DFT-PBEsol gives Ca4Sc6O13 in I-43m a polycrystalline Poisson's ratio ν (Hill average) of 0.379, a longitudinal wave velocity of the polycrystalline aggregate of 6.302 km/s, a transverse elastic wave velocity in the polycrystal of 2.785 km/s and an elastic Debye temperature θD of 359.6 K.
N12 gives cubic MgSiF6 (magnesium fluosilicate) in #225 a polycrystalline Poisson's ratio ν (Hill average) of 0.264, a longitudinal wave velocity of the polycrystalline aggregate of 7.569 km/s, a transverse elastic wave velocity in the polycrystal of 4.285 km/s and an elastic Debye temperature θD of 619.8 K.
DFT-PBEsol gives cubic Cd4In6O12Te in #217 a polycrystalline Poisson's ratio ν (Hill average) of 0.402, a longitudinal wave velocity of the polycrystalline aggregate of 4.270 km/s, a transverse elastic wave velocity in the polycrystal of 1.727 km/s and an elastic Debye temperature θD of 214.7 K.
DFT-PBEsol predicts that orthorhombic NbMnIrNi intermetallic in #47 has a polycrystalline Poisson's ratio ν (Hill average) of 0.267, a longitudinal wave velocity of the polycrystalline aggregate of 5.580 km/s, a transverse elastic wave velocity in the polycrystal of 3.147 km/s and an elastic Debye temperature θD of 441.7 K.
PET-OMAD-S+D3(BJ) (machine-learned potential) gives monoclinic GaS3Sb3SeTe2 in #8 a polycrystalline Poisson's ratio ν (Hill average) of 0.324.
BEEF-vdW predicts that cubic Cl6GeSr in #225 has a polycrystalline Poisson's ratio ν (Hill average) of 0.336.
DFT-PBEsol predicts that cubic platinum zinc antimonide (Pt6ZnSb) in #225 has a polycrystalline Poisson's ratio ν (Hill average) of 0.370, a longitudinal wave velocity of the polycrystalline aggregate of 4.201 km/s, a transverse elastic wave velocity in the polycrystal of 1.908 km/s and an elastic Debye temperature θD of 257.4 K.
DFT-PBEsol predicts that cubic barium bismuth oxide (Ba3BiO) in #221 has a polycrystalline Poisson's ratio ν (Hill average) of 0.255, a longitudinal wave velocity of the polycrystalline aggregate of 3.316 km/s, a transverse elastic wave velocity in the polycrystal of 1.903 km/s and an elastic Debye temperature θD of 200.5 K.
DFT-HSE06 gives cubic magnesium zinc silicide (MgZnSi) in #216 a polycrystalline Poisson's ratio ν (Hill average) of 0.288, a longitudinal wave velocity of the polycrystalline aggregate of 5.606 km/s, a transverse elastic wave velocity in the polycrystal of 3.058 km/s and an elastic Debye temperature θD of 387.8 K.
DFT-PBEsol predicts that rhombohedral rubidium iron ruthenium oxide (Rb2FeRuO6) in #160 has a polycrystalline Poisson's ratio ν (Hill average) of 0.269, a longitudinal wave velocity of the polycrystalline aggregate of 4.824 km/s, a transverse elastic wave velocity in the polycrystal of 2.710 km/s and an elastic Debye temperature θD of 369.7 K.
DFT-PBEsol predicts that beta-cristobalite aluminium orthophosphate in #216 has a polycrystalline Poisson's ratio ν (Hill average) of 0.362, a longitudinal wave velocity of the polycrystalline aggregate of 9.557 km/s, a transverse elastic wave velocity in the polycrystal of 4.438 km/s and an elastic Debye temperature θD of 571.2 K. Experimentally, AlPO4 (α-quartz type, P3121) has a Poisson's ratio of 0.09 (298 K, Hill average from single-crystal constants, ultrasonic pulse), a longitudinal speed of sound of 5.29 km/s (298 K, Hill average from single-crystal constants, ultrasonic pulse), a transverse speed of sound of 3.55 km/s (298 K, Hill average from single-crystal constants, ultrasonic pulse) and a Debye temperature of 492.5 K (298 K, from elastic constants, ultrasonic pulse).
DFT (LDA) predicts that La3InS in Pm-3m has a polycrystalline Poisson's ratio ν (Hill average) of 0.297, a longitudinal wave velocity of the polycrystalline aggregate of 4.048 km/s, a transverse elastic wave velocity in the polycrystal of 2.174 km/s and an elastic Debye temperature θD of 229.3 K.